Relaxed structures from a DFT study of S on C's site at the Si core of the 90° Shockley partial in SiC (F-43m)

They can include metastable forms and reference structures, such as a clean host or a free molecule. Learned potentials proposed many of the starting structures, and made any amorphous part.

The defect in the dipole's cell (C287SSi288, charge +2), relaxed in r2SCAN:
576
Lattice="15.0888 -15.1411 0.0158 16.9147 15.1411 -0.0209 0 0 12.3218" pbc="T T T"
C 12.055 -10.42 0.01
Si 13.837 -9.784 0.009
C 8.441 -7.894 0.016
C 13.824 -7.885 0.007
Si 15.612 -7.257 0.007
C 15.648 -5.363 0.006
C 20.928 -5.38 0.006
Si 22.702 -4.785 0.022
Si 12.112 -4.731 0.006
Si 17.441 -4.733 0.003
C 22.755 -2.901 0.024
C 27.844 -2.918 0.007
C 17.547 -2.843 0
Si 2.858 -2.191 0.01
C 2.611 -0.306 0.029
C 14.309 -0.306 0.003
Si 0.802 0.323 0.003
Si 6.016 0.391 0.003
C 16.283 2.216 -0.002
C 27.267 2.154 0.005
Si 18.087 2.846 -0.006
Si 29.043 2.822 -0.007
Si 12.828 2.907 -0.003
C 18.154 4.735 0
C 23.547 4.677 0.029
C 12.866 4.766 0.005
Si 25.35 5.311 0.003
Si 14.63 5.382 0.002
Si 19.949 5.352 0.004
C 9.339 7.243 -0.004
C 14.635 7.256 0.005
C 19.963 7.252 0.002
Si 11.103 7.854 0.019
Si 16.398 7.888 -0.001
Si 21.747 7.879 0.005
C 11.08 9.715 0.047
C 16.361 9.775 -0.004
C 21.725 9.787 -0.003
Si 12.825 10.355 0.005
Si 18.121 10.409 -0.007
C 18.024 12.298 -0.014
Si 14.467 12.906 -0.018
Si 10.92 0.509 0.13
Si 23.544 2.748 0.065
Si 24.525 -2.325 0.17
C 25.058 -0.501 0.606
Si 8.806 0.507 1.157
C 26.59 -0.495 1.316
S 9.421 -2.715 1.425
C 13.051 -12.938 1.546
Si 14.811 -12.297 1.55
C 14.737 -10.407 1.549
C 20.028 -10.362 1.529
Si 16.505 -9.771 1.548
C 11.132 -7.898 1.548
C 16.491 -7.884 1.546
C 21.775 -7.879 1.537
Si 12.937 -7.267 1.55
Si 23.546 -7.291 1.549
Si 18.263 -7.249 1.544
C 18.294 -5.367 1.544
C 7.527 -5.328 1.549
Si 9.355 -4.949 1.522
Si 20.071 -4.752 1.546
Si 14.788 -4.732 1.549
C 20.154 -2.868 1.54
Si 16.722 -2.198 1.541
Si 11.673 -2.063 1.55
C 22.174 -0.382 1.489
C 16.946 -0.314 1.527
Si 18.774 0.314 1.498
Si 30.17 0.309 1.511
C 3.256 2.232 1.532
C 13.658 2.237 1.541
C 18.964 2.201 1.528
C 8.444 2.312 1.458
Si 20.797 2.801 1.534
Si 4.973 2.914 1.515
Si 15.439 2.863 1.541
Si 10.198 2.952 1.523
C 15.498 4.743 1.542
C 20.844 4.706 1.543
C 26.243 4.659 1.54
C 10.217 4.794 1.537
Si 6.694 5.409 1.505
Si 11.988 5.384 1.544
Si 17.277 5.372 1.541
C 22.656 7.24 1.55
C 17.29 7.262 1.541
Si 13.746 7.874 1.546
Si 19.068 7.891 1.54
C 13.712 9.749 1.548
C 19.039 9.788 1.536
Si 15.459 10.395 1.536
Si 20.812 10.43 1.536
C 15.367 12.28 1.524
Si 17.101 12.93 1.524
C 16.885 14.821 1.518
Si 11.133 -9.823 1.552
Si 7.525 -7.283 1.56
C 12.973 -5.356 1.551
C 23.542 -5.445 1.558
Si 25.292 -4.838 1.625
C 3.82 -2.811 1.557
C 14.896 -2.834 1.55
Si 21.929 -2.272 1.554
Si 26.964 -2.331 1.555
Si 5.582 -2.124 1.568
C 11.794 -0.253 1.597
C 5.336 -0.247 1.607
Si 3.466 0.351 1.562
Si 13.55 0.366 1.562
Si 26.268 2.716 1.552
Si 22.649 5.313 1.568
C 11.987 7.243 1.556
C 25.263 -2.996 1.715
C 24.385 2.104 1.657
Si 23.922 0.228 1.87
C 9.081 -0.271 2.902
C 29.276 -0.337 3.01
Si 21.346 0.268 3.019
Si 27.4 0.26 2.963
Si 7.572 2.958 3.01
C 7.578 4.805 3.039
C 15.712 -12.926 3.088
Si 17.459 -12.283 3.092
C 12.051 -10.428 3.091
C 17.393 -10.4 3.087
Si 13.835 -9.789 3.089
Si 19.147 -9.756 3.08
C 8.44 -7.897 3.099
C 13.824 -7.889 3.089
C 19.131 -7.886 3.083
Si 10.244 -7.282 3.101
Si 15.612 -7.259 3.087
Si 20.896 -7.271 3.08
C 15.649 -5.366 3.087
C 20.904 -5.415 3.085
C 10.265 -5.331 3.092
Si 22.671 -4.845 3.092
Si 6.639 -4.656 3.111
Si 12.104 -4.722 3.091
Si 17.44 -4.734 3.085
C 22.678 -3.019 3.089
C 27.847 -2.904 3.102
C 12.209 -2.811 3.127
C 17.544 -2.846 3.083
C 6.622 -2.664 3.108
Si 2.853 -2.195 3.09
Si 14.093 -2.181 3.113
Si 19.337 -2.221 3.079
C 2.621 -0.305 3.086
C 14.315 -0.3 3.116
C 19.552 -0.334 3.057
Si 0.815 0.324 3.07
Si 16.128 0.333 3.09
Si 10.87 0.359 3.109
C 11.012 2.238 3.059
C 16.291 2.217 3.079
C 21.66 2.156 3.097
C 27.243 2.16 3.065
C 5.818 2.357 3.065
Si 18.094 2.844 3.074
Si 29.031 2.811 3.061
Si 12.794 2.863 3.078
C 12.845 4.737 3.083
C 18.16 4.737 3.078
C 23.544 4.676 3.13
Si 25.35 5.307 3.089
Si 9.341 5.404 3.073
Si 14.62 5.367 3.082
Si 19.956 5.356 3.083
C 14.627 7.245 3.085
C 9.337 7.254 3.081
C 19.975 7.265 3.08
Si 11.107 7.849 3.102
Si 16.394 7.883 3.081
Si 21.765 7.897 3.088
C 11.09 9.699 3.129
C 16.358 9.77 3.076
C 21.76 9.83 3.076
Si 12.825 10.358 3.094
Si 18.118 10.406 3.074
C 18.021 12.295 3.064
Si 14.461 12.915 3.056
Si 8.457 -2.014 3.238
Si 6.001 0.512 3.215
Si 23.533 2.749 3.187
Si 24.359 -2.349 3.267
C 23.846 -0.514 3.732
Si 8.093 0.546 4.263
C 22.308 -0.502 4.405
C 26.733 -0.382 4.548
C 8.436 2.337 4.549
C 13.037 -12.941 4.623
Si 14.805 -12.302 4.628
C 14.734 -10.41 4.63
C 20.028 -10.36 4.629
Si 11.152 -9.798 4.634
Si 16.502 -9.774 4.628
C 11.145 -7.886 4.634
C 16.488 -7.887 4.627
C 21.777 -7.878 4.62
Si 12.942 -7.258 4.63
Si 18.26 -7.253 4.623
Si 23.547 -7.281 4.637
Si 7.538 -7.247 4.643
C 12.974 -5.355 4.628
C 18.289 -5.374 4.625
C 23.544 -5.428 4.644
C 7.546 -5.306 4.638
Si 20.065 -4.765 4.623
Si 9.352 -4.681 4.641
Si 14.787 -4.734 4.63
C 20.14 -2.892 4.622
C 3.794 -2.833 4.627
C 14.908 -2.843 4.64
Si 21.912 -2.329 4.612
Si 26.958 -2.274 4.632
Si 16.722 -2.201 4.629
C 16.949 -0.317 4.625
Si 3.407 0.341 4.646
Si 18.753 0.317 4.605
Si 30.149 0.306 4.57
C 3.251 2.231 4.62
C 13.638 2.224 4.621
C 18.952 2.206 4.618
Si 20.778 2.818 4.622
Si 26.339 2.798 4.638
Si 4.972 2.917 4.619
Si 10.196 2.912 4.6
Si 15.429 2.852 4.618
C 15.493 4.736 4.621
C 20.84 4.72 4.628
C 26.28 4.705 4.624
C 10.215 4.771 4.608
Si 6.696 5.406 4.592
Si 11.984 5.376 4.626
Si 17.275 5.366 4.619
C 11.986 7.237 4.638
C 17.288 7.256 4.62
C 22.662 7.257 4.631
Si 13.746 7.869 4.627
Si 19.065 7.885 4.621
C 13.714 9.742 4.627
C 19.033 9.779 4.613
Si 15.458 10.396 4.615
Si 20.805 10.419 4.618
C 15.366 12.285 4.601
Si 17.102 12.932 4.602
C 16.886 14.824 4.583
Si 25.301 -4.826 4.683
C 25.278 -2.975 4.739
C 9.401 -2.742 4.652
Si 5.539 -2.138 4.652
Si 11.31 -2.14 4.669
C 5.156 -0.279 4.681
C 11.58 -0.267 4.699
Si 13.452 0.349 4.652
C 24.557 2.139 4.742
Si 22.646 5.333 4.651
Si 24.989 0.255 4.955
C 7.821 -0.282 5.961
Si 21.52 0.259 6.049
Si 8.305 -2.135 6.132
C 19.64 -0.337 6.104
C 29.359 -0.341 6.125
Si 27.566 0.26 6.081
C 21.692 2.158 6.138
C 5.871 2.261 6.142
Si 7.581 2.947 6.103
C 7.576 4.796 6.127
Si 9.343 5.393 6.147
C 18.023 12.298 6.146
Si 14.466 12.906 6.142
C 15.706 -12.926 6.17
Si 17.452 -12.282 6.171
C 12.055 -10.419 6.174
C 17.393 -10.396 6.168
Si 13.837 -9.783 6.172
Si 19.145 -9.738 6.161
C 8.443 -7.884 6.18
C 13.825 -7.884 6.171
C 19.137 -7.867 6.163
Si 10.241 -7.251 6.17
Si 15.612 -7.257 6.169
Si 20.907 -7.251 6.161
C 15.647 -5.364 6.17
C 20.928 -5.38 6.166
C 10.272 -5.331 6.155
Si 22.702 -4.785 6.183
Si 6.589 -4.699 6.18
Si 12.094 -4.718 6.168
Si 17.439 -4.734 6.167
C 22.755 -2.901 6.184
C 27.843 -2.918 6.167
C 6.516 -2.803 6.173
C 12.199 -2.824 6.166
C 17.548 -2.845 6.167
Si 2.858 -2.193 6.175
Si 14.047 -2.193 6.171
Si 19.348 -2.219 6.155
C 2.609 -0.307 6.191
C 14.299 -0.312 6.167
Si 0.802 0.323 6.163
Si 16.103 0.328 6.154
Si 6.039 0.371 6.178
C 16.28 2.213 6.159
C 27.268 2.155 6.167
C 11.072 2.349 6.153
Si 18.084 2.845 6.156
Si 23.545 2.752 6.227
Si 29.043 2.823 6.155
Si 12.827 2.905 6.162
C 18.153 4.734 6.162
C 23.549 4.681 6.19
C 12.867 4.766 6.166
Si 25.351 5.322 6.167
Si 14.63 5.381 6.163
Si 19.949 5.353 6.166
C 9.339 7.244 6.157
C 14.635 7.256 6.166
C 19.965 7.253 6.163
Si 11.104 7.854 6.18
Si 16.398 7.888 6.16
Si 21.751 7.883 6.17
C 11.08 9.715 6.207
C 16.36 9.774 6.156
C 21.727 9.789 6.158
Si 12.825 10.355 6.166
Si 18.121 10.408 6.154
Si 24.525 -2.325 6.331
Si 10.918 0.509 6.303
C 25.058 -0.501 6.767
Si 8.815 0.518 7.32
C 26.59 -0.495 7.477
C 9.413 -2.737 7.61
C 8.446 2.325 7.624
C 13.051 -12.938 7.707
Si 14.811 -12.297 7.71
C 14.738 -10.407 7.71
C 20.028 -10.362 7.689
Si 11.131 -9.812 7.714
Si 16.505 -9.771 7.708
C 11.131 -7.888 7.71
C 16.492 -7.885 7.707
C 21.775 -7.877 7.697
Si 12.932 -7.257 7.711
Si 23.546 -7.29 7.71
Si 7.541 -7.238 7.721
Si 18.264 -7.249 7.705
C 12.966 -5.352 7.713
C 18.295 -5.369 7.705
C 23.542 -5.444 7.719
C 7.548 -5.297 7.71
Si 20.071 -4.752 7.707
Si 9.364 -4.669 7.673
Si 14.777 -4.73 7.71
C 20.156 -2.869 7.701
C 3.815 -2.812 7.716
C 14.883 -2.837 7.712
Si 21.93 -2.272 7.715
Si 26.964 -2.331 7.715
Si 16.708 -2.201 7.702
Si 5.591 -2.138 7.729
Si 11.347 -2.146 7.692
C 22.175 -0.382 7.65
C 16.941 -0.316 7.688
Si 3.466 0.349 7.721
Si 13.507 0.335 7.721
Si 18.769 0.313 7.659
Si 30.169 0.309 7.671
C 3.256 2.232 7.692
C 13.649 2.221 7.702
C 18.963 2.201 7.689
Si 26.268 2.721 7.713
Si 20.798 2.803 7.694
Si 4.974 2.913 7.673
Si 15.429 2.854 7.701
Si 10.2 2.955 7.684
C 15.495 4.738 7.703
C 20.847 4.71 7.704
C 26.244 4.664 7.701
C 10.219 4.798 7.699
Si 22.653 5.324 7.729
Si 6.693 5.411 7.666
Si 11.99 5.385 7.705
Si 17.275 5.369 7.702
C 11.988 7.245 7.717
C 17.289 7.259 7.701
C 22.666 7.252 7.711
Si 13.746 7.875 7.707
Si 19.067 7.89 7.701
C 13.711 9.749 7.709
C 19.037 9.787 7.697
Si 15.458 10.395 7.697
Si 20.811 10.43 7.696
C 15.365 12.279 7.684
Si 17.098 12.93 7.683
C 16.882 14.821 7.678
Si 25.292 -4.837 7.785
C 5.327 -0.254 7.769
C 11.759 -0.298 7.752
C 24.385 2.106 7.818
C 25.264 -2.995 7.875
Si 23.923 0.229 8.031
C 9.092 -0.271 9.046
Si 27.4 0.26 9.123
C 15.711 -12.926 9.249
C 12.052 -10.427 9.248
C 17.393 -10.4 9.247
Si 13.835 -9.787 9.248
Si 19.147 -9.755 9.24
C 13.825 -7.888 9.248
C 19.131 -7.885 9.243
Si 15.612 -7.258 9.246
Si 20.896 -7.27 9.241
Si 10.236 -7.242 9.244
C 15.648 -5.367 9.246
C 20.905 -5.415 9.246
C 10.256 -5.303 9.237
Si 17.438 -4.735 9.244
C 17.544 -2.847 9.239
Si 2.845 -2.195 9.243
Si 19.336 -2.222 9.237
Si 8.595 -2.092 9.151
C 2.614 -0.305 9.244
C 19.552 -0.334 9.217
C 29.276 -0.337 9.171
Si 0.812 0.324 9.229
Si 16.115 0.328 9.246
Si 21.346 0.268 9.179
Si 10.868 0.357 9.249
C 11.015 2.24 9.22
C 16.287 2.214 9.239
C 27.243 2.16 9.225
C 5.816 2.362 9.224
Si 18.091 2.843 9.234
Si 29.032 2.812 9.22
Si 12.793 2.861 9.235
Si 7.57 2.966 9.167
C 12.846 4.737 9.244
C 18.159 4.736 9.239
C 7.577 4.811 9.2
Si 25.351 5.319 9.247
Si 9.342 5.406 9.233
Si 14.619 5.366 9.242
Si 19.956 5.356 9.243
C 14.627 7.245 9.245
C 9.338 7.255 9.243
C 19.975 7.264 9.241
Si 16.393 7.882 9.241
Si 21.766 7.901 9.245
C 16.356 9.769 9.237
C 21.758 9.83 9.237
Si 18.116 10.405 9.233
C 18.014 12.294 9.223
Si 14.461 12.915 9.216
Si 17.458 -12.282 9.251
C 8.442 -7.887 9.258
Si 22.672 -4.844 9.253
Si 12.083 -4.706 9.25
Si 6.641 -4.642 9.251
C 22.679 -3.019 9.25
C 27.846 -2.904 9.263
C 12.164 -2.805 9.264
C 6.637 -2.664 9.253
Si 14.037 -2.186 9.251
C 14.301 -0.306 9.273
C 21.66 2.157 9.257
Si 23.534 2.752 9.347
C 23.546 4.68 9.29
Si 11.107 7.85 9.262
C 11.09 9.7 9.29
Si 12.825 10.358 9.255
Si 24.359 -2.349 9.428
Si 5.997 0.515 9.362
C 23.846 -0.514 9.892
Si 8.094 0.549 10.369
C 22.308 -0.502 10.565
C 26.734 -0.382 10.709
Si 30.148 0.306 10.73
C 8.436 2.337 10.701
C 16.885 14.824 10.744
C 13.037 -12.941 10.783
Si 14.805 -12.302 10.788
C 14.734 -10.41 10.789
C 20.026 -10.357 10.789
Si 11.152 -9.798 10.787
Si 16.503 -9.774 10.788
C 11.146 -7.886 10.777
C 16.489 -7.887 10.788
C 21.777 -7.877 10.782
Si 12.941 -7.257 10.785
Si 18.26 -7.253 10.784
Si 23.547 -7.28 10.798
Si 7.538 -7.248 10.795
C 12.973 -5.353 10.785
C 18.289 -5.374 10.785
C 23.544 -5.428 10.806
C 7.543 -5.306 10.793
Si 20.065 -4.765 10.784
Si 25.301 -4.826 10.844
Si 9.348 -4.679 10.775
Si 14.786 -4.733 10.784
C 20.14 -2.892 10.781
C 3.781 -2.835 10.778
C 14.906 -2.843 10.776
C 9.387 -2.731 10.765
Si 21.912 -2.329 10.772
Si 26.959 -2.274 10.793
Si 16.721 -2.201 10.778
Si 5.516 -2.136 10.761
Si 11.309 -2.134 10.807
C 5.15 -0.275 10.831
C 16.948 -0.317 10.78
Si 3.401 0.343 10.801
Si 18.753 0.317 10.763
Si 13.452 0.35 10.806
C 3.248 2.233 10.78
C 13.638 2.225 10.782
C 18.952 2.206 10.777
Si 20.778 2.818 10.782
Si 26.339 2.798 10.797
Si 4.968 2.922 10.774
Si 10.194 2.912 10.754
Si 15.429 2.852 10.777
C 15.493 4.736 10.782
C 20.839 4.719 10.788
C 26.28 4.705 10.782
C 10.215 4.771 10.769
Si 22.645 5.333 10.809
Si 6.695 5.408 10.753
Si 11.984 5.376 10.785
Si 17.275 5.366 10.78
C 11.986 7.237 10.798
C 17.287 7.255 10.78
C 22.662 7.256 10.792
Si 13.746 7.869 10.787
Si 19.064 7.884 10.78
C 13.714 9.742 10.788
C 19.031 9.778 10.774
Si 15.458 10.396 10.776
Si 20.801 10.417 10.771
C 15.366 12.285 10.763
Si 17.101 12.932 10.762
C 25.278 -2.975 10.9
C 11.579 -0.264 10.857
C 24.557 2.139 10.902
Si 24.989 0.255 11.115
Si 8.127 -2.047 12
C 7.797 -0.241 12.082
Si 21.519 0.258 12.209
Si 27.566 0.259 12.242
C 15.706 -12.926 12.331
Si 17.451 -12.281 12.331
C 17.393 -10.396 12.329
Si 19.145 -9.738 12.323
C 19.136 -7.867 12.325
Si 10.249 -7.29 12.312
Si 20.906 -7.251 12.322
C 10.279 -5.357 12.3
Si 6.583 -4.713 12.318
C 6.474 -2.809 12.31
C 12.233 -2.824 12.31
Si 14.097 -2.187 12.309
Si 19.348 -2.219 12.314
C 19.64 -0.337 12.263
C 29.36 -0.341 12.287
Si 16.115 0.332 12.311
C 21.692 2.157 12.299
C 5.865 2.269 12.3
C 11.07 2.346 12.314
Si 7.581 2.944 12.256
C 7.577 4.793 12.287
Si 9.343 5.392 12.307
